Calculated properties

## Zr3SnS8 (P-3m1, #164), two-dimensional structure, 1 layer thick
PBE+D3(BJ) results
electron affinity: 6.46 eV